According to PBEsol, the (010) surface of platinum palladium selenide (PtPdSe$_4$) [#14] (8.9-Å-thick slab) has an electron affinity of 4.49 eV.

At the HSEsol level, an isolated sheet of BiTeCl [#186] (layer number N = 1) (remark: doubtful) shows an electron affinity of 4.96 eV.

At the LDA level, the (100) surface of strontium magnesium tungsten oxide (Sr$_2$MgWO$_6$) [#87] (11.1-Å-thick slab) shows an electron affinity of 3.62 eV.

According to PBE, AlGa$_2$PAs$_2$ (100) [#119] (5.9-Å-thick slab) has an electron affinity of 4.96 eV.